Calculated properties

r²SCAN+U run on Ba2FePtO6 [No. 225] finished: reflectivity at 450 nm = 21 %, reflectivity at 550 nm = 24 %, reflectivity at 633 nm = 24 %, reflectivity at 650 nm = 23 %
r2SCAN run on Ru4IrGa5 [P4/mmm] finished: reflectivity at 450 nm = 43 %, reflectivity at 550 nm = 36 %, reflectivity at 633 nm = 31 %, reflectivity at 650 nm = 32 %
r2SCAN run on HfTi2B6 [No. 191] finished: reflectivity at 450 nm = 49 %, reflectivity at 550 nm = 55 %, reflectivity at 633 nm = 56 %, reflectivity at 650 nm = 56 %
r2SCAN run on La4RhSn [C2/c] finished: reflectivity at 450 nm = 49 %, reflectivity at 550 nm = 53 %, reflectivity at 633 nm = 56 %, reflectivity at 650 nm = 56 %
r2SCAN run on EuCu2 [No. 74] finished: reflectivity at 450 nm = 51 %, reflectivity at 550 nm = 59 %, reflectivity at 633 nm = 61 %, reflectivity at 650 nm = 61 %
r2SCAN run on RhAuAl2 [No. 8] finished: reflectivity at 450 nm = 48 %, reflectivity at 550 nm = 48 %, reflectivity at 633 nm = 51 %, reflectivity at 650 nm = 51 %
r2SCAN run on ScAg2 [No. 63] finished: reflectivity at 450 nm = 44 %, reflectivity at 550 nm = 45 %, reflectivity at 633 nm = 53 %, reflectivity at 650 nm = 55 %
r2SCAN run on Rh4PtZn5 [No. 123] finished: reflectivity at 450 nm = 52 %, reflectivity at 550 nm = 52 %, reflectivity at 633 nm = 51 %, reflectivity at 650 nm = 51 %
r2SCAN run on YMg2Zn10 [No. 69] finished: reflectivity at 450 nm = 71 %, reflectivity at 550 nm = 71 %, reflectivity at 633 nm = 70 %, reflectivity at 650 nm = 70 %
r2SCAN run on Zr6RhSn2 [No. 189] finished: reflectivity at 450 nm = 48 %, reflectivity at 550 nm = 51 %, reflectivity at 633 nm = 55 %, reflectivity at 650 nm = 55 %
r2SCAN run on Pd3Cu2As [No. 65] finished: reflectivity at 450 nm = 54 %, reflectivity at 550 nm = 60 %, reflectivity at 633 nm = 63 %, reflectivity at 650 nm = 63 %
r2SCAN run on Cu2AuInS4 [No. 121] finished: reflectivity at 450 nm = 18 %, reflectivity at 550 nm = 8 %, reflectivity at 633 nm = 3 %, reflectivity at 650 nm = 8 %
r²SCAN+rVV10 run on SrCaNiSi [No. 160] finished: reflectivity at 450 nm = 49 %, reflectivity at 550 nm = 45 %, reflectivity at 633 nm = 57 %, reflectivity at 650 nm = 57 %
r2SCAN run on La5MgS8 [No. 82] finished: reflectivity at 450 nm = 25 %, reflectivity at 550 nm = 21 %, reflectivity at 633 nm = 20 %, reflectivity at 650 nm = 20 %
r2SCAN run on TaCoPd [No. 63] finished: reflectivity at 450 nm = 52 %, reflectivity at 550 nm = 53 %, reflectivity at 633 nm = 55 %, reflectivity at 650 nm = 55 %
r2SCAN run on BaAu [No. 221] finished: reflectivity at 450 nm = 24 %, reflectivity at 550 nm = 37 %, reflectivity at 633 nm = 42 %, reflectivity at 650 nm = 44 %
r2SCAN run on TiCrGe [No. 189] finished: reflectivity at 450 nm = 53 %, reflectivity at 550 nm = 53 %, reflectivity at 633 nm = 54 %, reflectivity at 650 nm = 54 %
r²SCAN+rVV10 run on CuTe (cupric telluride) [No. 129] finished: reflectivity at 450 nm = 13 %, reflectivity at 550 nm = 64 %, reflectivity at 633 nm = 71 %, reflectivity at 650 nm = 70 %
r2SCAN run on MgHfCu2 [No. 225] finished: reflectivity at 450 nm = 42 %, reflectivity at 550 nm = 38 %, reflectivity at 633 nm = 50 %, reflectivity at 650 nm = 54 %
r2SCAN run on Sr2Pd2Sn [No. 43] finished: reflectivity at 450 nm = 47 %, reflectivity at 550 nm = 53 %, reflectivity at 633 nm = 60 %, reflectivity at 650 nm = 61 %
r2SCAN run on Ni5Sb2 [C2/m] finished: reflectivity at 450 nm = 39 %, reflectivity at 550 nm = 46 %, reflectivity at 633 nm = 54 %, reflectivity at 650 nm = 55 %
r2SCAN run on TaNbMn [I4mm] finished: reflectivity at 450 nm = 63 %, reflectivity at 550 nm = 62 %, reflectivity at 633 nm = 61 %, reflectivity at 650 nm = 61 %
r2SCAN run on Sc6Ru5In [No. 71] finished: reflectivity at 450 nm = 40 %, reflectivity at 550 nm = 44 %, reflectivity at 633 nm = 50 %, reflectivity at 650 nm = 51 %
r2SCAN run on Ti6C4Sb [No. 63] finished: reflectivity at 450 nm = 47 %, reflectivity at 550 nm = 46 %, reflectivity at 633 nm = 47 %, reflectivity at 650 nm = 47 %
r2SCAN run on Y2IrGa6 [No. 12] finished: reflectivity at 450 nm = 51 %, reflectivity at 550 nm = 53 %, reflectivity at 633 nm = 54 %, reflectivity at 650 nm = 54 %
r2SCAN run on Ca3Ir2Si3 [No. 63] finished: reflectivity at 450 nm = 43 %, reflectivity at 550 nm = 45 %, reflectivity at 633 nm = 43 %, reflectivity at 650 nm = 44 %
r2SCAN run on ScHfZr2P4 [No. 10] finished: reflectivity at 450 nm = 37 %, reflectivity at 550 nm = 35 %, reflectivity at 633 nm = 35 %, reflectivity at 650 nm = 36 %
r2SCAN run on Li2MgIn [Fm-3m] finished: reflectivity at 450 nm = 77 %, reflectivity at 550 nm = 72 %, reflectivity at 633 nm = 54 %, reflectivity at 650 nm = 50 %
r2SCAN run on MgCu4Al [No. 216] finished: reflectivity at 450 nm = 59 %, reflectivity at 550 nm = 68 %, reflectivity at 633 nm = 68 %, reflectivity at 650 nm = 66 %
r2SCAN run on Y4Pd2Cu [No. 166] finished: reflectivity at 450 nm = 35 %, reflectivity at 550 nm = 46 %, reflectivity at 633 nm = 54 %, reflectivity at 650 nm = 57 %
r2SCAN run on Sr2BiPdO6 [No. 14] finished: reflectivity at 450 nm = 33 %, reflectivity at 550 nm = 30 %, reflectivity at 633 nm = 25 %, reflectivity at 650 nm = 24 %
r2SCAN run on purple plague (gold dialuminide) [No. 225] finished: reflectivity at 450 nm = 31 %, reflectivity at 550 nm = 19 %, reflectivity at 633 nm = 78 %, reflectivity at 650 nm = 82 %